Y-substituted Ga0.75Sc0.25N in the rocksalt structure (Y cation-site fraction 2.08%), no applied stress, one SQS realization with cell contents Ga35Sc12YN48 | r²SCAN+rVV10 | effective coordination number of nitrogen: 5.9 | average bond length lav of N: 2.146 Å
B4 zinc(II) oxide, Mg on the Zn site, charge 0, atom: Zn with 4 O at 1.97 to 1.98 Å, 3.2 Å from the defect | DFT (r2SCAN) | ground-state q_Bader(Zn): 1.27 e | change in Zn Bader charge relative to the perfect crystal: 0.00 e
RuAl(110) surface carrying 12.0 adsorbed hydrogen atoms per nm², with no adsorbates beforehand, simulation cell with a 1.00 nm² cross-section parallel to the surface | RPBE//r²SCAN+rVV10 (remark: r2SCAN+rVV10 missed its lab check on level shifts; r2SCAN+rVV10's magnetism here may be an artefact) | E_vac − EF: 4.72 eV | Φ(modified) − Φ(unmodified): 0.14 eV
amorphous In-Zn oxide (In:Zn = 1:3), In atom (bonded to 6 O; 3.74 Å from the defect) at an O vacancy holding one H (charge -1; as H on metal; the missing O was bonded to 1 In and 3 Zn; nearest metals In at 1.4 Å, Zn at 1.8 Å, Zn at 2.1 Å, Zn at 2.7 Å and Zn at 3.3 Å) | HSE06 on r²SCAN geometries (remark: such values missed their lab check, which had only other elements; a learned potential made the glass; it may ionize in a larger cell; metals trap two of the electrons, and in HSE06 such forms are almost never as stable as charge +1) | ¹¹⁵In nuclear quadrupole coupling constant (C_Q): 71 MHz
reaction RuH2(PF3)4* + H* → RuH(PF3)4* + H2* on the Ru(0001) surface | optB88-vdW//rev-vdW-DF2 (remark: the same calculation in rev-vdW-DF2 missed its lab check; an adsorbed state has a lower form, perhaps behind a barrier; only an estimate, as no saddle converged; the top lies below the separated reactants or products) | activation energy relative to the separately adsorbed reactants: -0.33 eV
a-HfO2/a-Al2O3 stack, O atom (bonded to 2 Hf at 2.01 to 2.12 Å and 1 Al at 2.04 Å; 2.3 Å from the defect's centre; 1.0 Å into the amorphous HfO2 from the interface) at an O vacancy (charge 0; 1.0 Å into the amorphous Al2O3 from the interface) in a stack | HSE06 ΔSCF (remark: atoms' shifts narrowly missed their lab check; one small model of the interface) | O 1s binding energy shift relative to the average inside the defect-free amorphous HfO2: -0.09 eV
alpha-quartz SiO2 (space group P3221), As on Si's site next to P on Si's site, charge -1, spin 1/2, about C1 symmetry, nucleus: O with 1 Si at 1.58 Å and 1 As at 2.07 Å, 2.07 Å from the atom with the most spin | hybrid DFT (HSE06) (remark: this charge is never the stable one; the sign means little, as η is near 1) | ¹⁷O quadrupole coupling constant: 2.61 MHz | ηQ: 0.95
monoclinic (P21/c) Hf0.5Zr0.5O2 with Y on 6.25% and Ge on 3.12% of cation sites and compensating vacancies on 1.56% of O sites, no applied stress, one SQS realization with cell contents Zr15Hf14Y2GeO63 | HSE06 on r²SCAN+rVV10 geometries (remark: not checked against measurements) | ΔE relative to the polar Pca2_1 phase: -54.6 meV per formula unit
amorphous SiO2 with one OH group to six Si (modelled as Si36O75H6), one Kr atom | transition-state theory on r²SCAN+rVV10 (remark: not checked against measurements; the glass is a bond-switching model; may hold only below about 10^5 Pa; uncertain by an order of magnitude or more; a real film may be far more permeable) | log10 permeability in mol/(m s Pa) at 25 °C (dilute-gas limit, median of 5 cells): -37.3
short-circuited Pt/BaTiO3/Pt heterostructure (tetragonal P4mm film, all layers (001)-oriented), monodomain ferroelectric of 17 cation planes with TiO2 terminations, biaxially strained by -3%, fcc platinum epitaxially strained to it, atomically sharp interfaces | r²SCAN+rVV10 (remark: the same calculation in HSE06 missed its lab check; a band edge is near the Fermi level in r2SCAN+rVV10, so carriers may spill into the film) | electron barrier Φe at the interface with negative bound polarization charge: 0.64 eV | EC − EF at the interface that the polarisation points towards: 0.01 eV | hole barrier height for polarization directed away from the interface: 1.67 eV | Schottky barrier for holes ΦBp (P toward the contact): 2.29 eV
reaction MoCp2Cl2* + O* → MoCpCl2* + cyclo[CH(O)CHCHCHCH]* on Mo(110) | optB88-vdW//rev-vdW-DF2 (remark: this method puts whole depositions too far uphill) | reaction energy with each species adsorbed separately: -1.26 eV
isolated neutral N–I diatomic system, most stable electronic state found, E = 0 for the dissociated atoms | scalar-relativistic MP2 (remark: not checked against measurements) | pair potential V(r) at r = 0.2 Å: 6939.5 eV | pair potential V(r) at r = 0.25 Å: 4289.3 eV | pair potential V(r) at r = 0.3 Å: 2824.2 eV | pair potential V(r) at r = 0.45 Å: 1052.0 eV | pair potential V(r) at r = 0.5 Å: 781.4 eV | pair potential V(r) at r = 0.6 Å: 445.2 eV
Al(Me-amd)(CH3) adsorbed on Al/Co-terminated CoAl(110), Me-amd: N,N'-dimethylacetamidinate | rev-vdW-DF2 | r(C–C) within the adsorbate: 1.49 Å
a-In–Ga–Zn–O with cation ratio In:Ga:Zn = 1:4:1, O vacancy holding two H (charge +1; as H2; the missing O was bonded to 3 Ga; nearest metals Ga at 1.9 Å, Ga at 2.4 Å, Ga at 2.8 Å, Ga at 3.0 Å and Ga at 3.2 Å) | DFT (r2SCAN) (remark: not checked against measurements; a learned potential made the glass; this form is never the stable one in HSE06) | rms width of the whole ESR spectrum from In, Ga and H hyperfine coupling: 138.1 mT | root-mean-square width of the entire electron spin resonance spectrum arising from indium, gallium and hydrogen hyperfine interactions (neglecting the nucleus that broadens it most): 13.0 mT | participation ratio (PR) of the spin density as a fraction of a roughly 170-atom cell: 0.023
interstitial Ru in amorphous Ru50Ta50, optimized from starting points in the largest free-volume pockets, avg. over sites | DFT (r2SCAN) (remark: a learned potential made the glass) | Bader charge of Ru at the transition state of the easiest hop: -0.80 e | volume enclosed by the zero-flux surfaces around Ru at the lowest-barrier hop's saddle point: 17.5 Å³ | magnetic moment on Ru at the transition state for the lowest-energy-barrier hop: 0.0 μ_B | dNN(Ru) at the saddle point of the lowest-barrier hop: 2.44 Å
amorphous In-Zn-O with In:Zn = 1:1, In atom (bonded to 5 O; 3.97 Å from the defect) at interstitial H (charge -1; as H on metal; nearest metals Zn at 1.7 Å, Zn at 1.8 Å, In at 2.2 Å, Zn at 3.3 Å and Zn at 3.3 Å) | DFT (r2SCAN) (remark: such values missed their lab check, which had only other elements; a learned potential made the glass; usually not the lowest form at this charge; includes a lasting rearrangement of the glass) | ¹¹⁵In nuclear quadrupole coupling constant (C_Q): -105 MHz | asymmetry parameter η of the electric field gradient tensor: 0.65
isolated neutral Rh–Hg diatomic system, lowest-energy electronic solution found, head-on encounter, energy as ECM | scalar-relativistic r²SCAN (remark: not checked against measurements) | closest-approach distance at 1000 eV: 0.746 Å | closest-approach distance at 3000 eV: 0.548 Å
low-density a-InGaZnO4 (ρ = 4.75 g/cm³), O atom (bonded to 2 In and 1 Ga; 2.99 Å from the defect) at an O vacancy (charge +2; the missing O was bonded to 1 In, 1 Ga and 1 Zn; nearest metals In at 2.4 Å, Zn at 2.5 Å, Ga at 3.0 Å, Ga at 3.4 Å and Zn at 3.8 Å) | DFT (r2SCAN) (remark: not checked against measurements; a learned potential made the glass; includes a lasting rearrangement of the glass; without the cell's charged background, about 0.2 eV higher per unit of positive charge; with the core hole its sign may differ) | initial-state chemical shift of the O 1s binding energy from its mean in the defect-free film: -0.17 eV | initial-state oxygen 1s core-electron binding energy minus that of the same atom without the defect: -0.05 eV
clean Co(0001) surface, HfCl4 adsorbed on a full inhibitor layer of aniline (bound by aniline → C6H6N* + ½ H2; 2.0 per nm²), in-plane cell area 1.47 nm², pressure of the gas 10 Pa | transition-state theory on rev-vdW-DF2//r²SCAN+rVV10 (remark: not checked against measurements; the inhibitors move aside, over an unknown barrier; with estimated vibrations) | log10 of the equilibrium fractional coverage by the intact molecule at 250 °C, ignoring reactions: 0.0
the gas-phase dissociative ionization e⁻ + ZrF4(NCMe) → ZrF4⁺ + MeCN + 2 e⁻, NCMe: acetonitrile | PBE0-D3(BJ)//ωB97X-D3(BJ) (remark: not checked against measurements) | thermodynamic threshold (T = 0 K): 14.37 eV
α-aluminium oxide (space group R-3c), La on the Al site, charge +2, spin 1, about C1 symmetry, nucleus: La with 10 O at 2.13 to 3.02 Å, part of the defect, 4.14 Å from the atom with the most spin | hybrid DFT (HSE06) (remark: the isotropic part lacks core polarization) | ¹³⁹La isotropic hyperfine coupling constant: 70.6 MHz | axial component T of the ¹³⁹La A-tensor (A∥ = a_iso + 2T): 21.6 MHz
Ti-doped Pbcn Hf0.5Zr0.5O2 (6.25 cat.% Ti), coherent with the (111) plane of the polar phase at +3% biaxial strain, in its own most stable orientation, one SQS supercell (Hf15Zr15Ti2O64) | r²SCAN+rVV10 (remark: not checked against measurements) | energy relative to the polar o-phase (Pca2_1) film: 27.6 meV per formula unit
hydrogen interstitial close to the amorphous HfO2/amorphous InGaZn4O7 interface, depth of 0.5 Å in amorphous InGaZn4O7 from interface 2, 1 O neighbor(s) in charge state +1, 2 Zn neighbor(s) in charge state -1 | hybrid DFT (HSE06) (remark: one site in one model; one charge is only metastable; the glass itself may hold the carrier; its depth differs with its charge; this method missed its lab check; includes rebonding) | 1D configuration coordinate offset ΔQ, charge states +1/-1: 14.3 amu^½ Å
In2PdCa (space group Cmcm), crystal structure from r2SCAN, cell edges a, c, b in order of increasing length | r²SCAN+SOC | areal ballistic conductance for transport normal to the (111) plane: 0.476 ×10¹⁵ S/m²
polar Pca2₁ phase of ZrO2 with 6.25 cat.% Y and 6.25 cat.% Ta, (001) film, biaxial strain ε = +2%, one Zr28Y2Ta2O64 quasirandom cell, lowest-lying unconstrained +P to −P path found, 32 f.u. | HSE06 on r²SCAN+rVV10 geometries | calculated electronic band gap (at the transition state): 5.44 eV
romarchite (stannous oxide), K at an interstitial site | hybrid DFT (HSE06) | K–O nearest-neighbour bond length for charge +1: 2.55 Å
In2O3 with an amorphous structure, In atom (bonded to 6 O at 2.11 to 2.37 Å) (the higher in coupling of 2 such), quenched sample no. 3, free of defects | LAK on r²SCAN geometries (remark: such values missed their lab check, which had only other elements; a learned potential made the glass) | ¹¹⁵In nuclear quadrupole coupling constant (C_Q): 120 MHz
gaseous (dimethylamino)trimethylsilane (SiMe3(NMe2)), Si atom (bonded to N and 3 C), isolated molecule | PBEsol ΔSCF on r²SCAN+rVV10 geometries | vacuum-referenced Si 2p3/2 core-level binding energy calibrated against one experimental peak: 105.86 eV | EB(Si 2p3/2) − EB(Si 2p3/2 of Si bonded to 4 H in gas-phase SiH4): -1.24 eV
polar orthorhombic (Pca21) Hf0.5Zr0.5O2 with Ga on 6.25% of the cation sites and compensating vacancies on 1.56% of the O sites, (001) layer strained biaxially by -3%, random alloy modelled by a single Hf15Zr15Ga2O63 SQS, no domain walls, long axis as 1 and polarization direction as 3, fluorite taken as the nonpolar reference | DFT (LDA) (remark: not checked against measurements) | elastic constant C11: 456 GPa | elastic constant C22: 419 GPa | elastic constant C33: 452 GPa | elastic constant C23: 174 GPa | elastic constant C13: 152 GPa | elastic constant C12: 228 GPa
a Ga dangling bond (backed by three N) near the interface of Si3N4 on the polar faces of GaN, 0.6 Å into the GaN from interface 1, the Ga face, (0001), of GaN against Si3N4, total charge 0, reaction: Ga-H + HF → Ga-F + H2 | HISS (remark: one path at one site in one model; the start is hardly a minimum; not checked against measurements) | relative energy of the initial configuration (zero: neutral passivated defect alone + gaseous HF): 1.79 eV
the reaction CHCO* → CHC* + O* on Pt(111) | harmonic transition-state theory on r²SCAN+rVV10//rev-vdW-DF2 (remark: the same calculation in rev-vdW-DF2 missed its lab check on barriers) | base-10 logarithm of the forward reaction rate constant in s⁻¹ at 200 °C: -15.9 | base-10 logarithm of the forward reaction rate constant in s⁻¹ at 300 °C: -10.9 | base-10 logarithm of the forward reaction rate constant in s⁻¹ at 400 °C: -7.4 | log10 of the backward rate constant in site⁻¹ s⁻¹ at 300 °C and unit coverages: 0.3
reaction N2H4* → 2 NH2* on Ir(111) precovered with 1.2 (MeCp) per nm², 1.61 nm² of surface per periodic cell | rev-vdW-DF2 (remark: not checked against measurements) | reaction energy with each species adsorbed separately: -1.10 eV